{"formula": "chalcopyrite-type CuN₂P", "case": "substitutional Pd impurity at the Cu site, substituted fraction x = 1/16", "xc": "LDA", "total spin magnetic moment of the cell [Bohr magnetons]": 0.998, "largest on-site spin moment [Bohr magnetons]": 0.526}
{"formula": "Sc4GeN3", "sg": "P63/mmc", "xc": "PET-OMat-S (machine-learned potential)", "heat of formation [eV atom⁻¹]": -1.67}
{"formula": "CsF₆HgLi", "sg": "No. 149", "case": "(112̄0) surface plane, d_slab = 10.9 Å", "xc": "PBEsol", "remark": "doubtful: the cells may differ in a second way, such as a distortion that only some of them made, so their differences needn't come from the stated change", "specific surface energy [J m-2]": 0.09}
{"formula": "S₈V₉", "sg": "No. 1", "case": "neutral vanadium vacancy (site 5 of 9), 34-site supercell", "xc": "PBEsol", "remark": "doubtful: the average over energy may be far from the value at the Fermi level itself, and can even change the other way", "DOS near E_F (about ±0.4 eV) [states/eV per atom]": 0.660}
{"formula": "O₄Sr₅", "sg": "No. 87", "case": "(001) surface plane, d_slab = 10.4 Å", "xc": "PBEsol", "specific surface energy [J m-2]": 0.38}
{"formula": "Nb₂Ru₅Ti₃", "sg": "No. 123", "case": "(110) surface plane, d_slab = 4.3 Å", "xc": "LDA", "remark": "doubtful: it includes the strain energy of another functional's geometry", "specific surface energy [J m-2]": 2.69}
{"formula": "BaWFeP2", "sg": "I-4m2", "case": "(100) surface, 5.8 Å film", "xc": "LDA", "vacuum work function [eV]": 3.82}
{"formula": "Br₅ClCs₂Ta", "sg": "No. 107", "case": "substitutional I impurity at the Cl site, substituted fraction x = 1/4", "xc": "PET-OMAD-S (machine-learned potential)", "ΔE_sub [eV]": 0.97}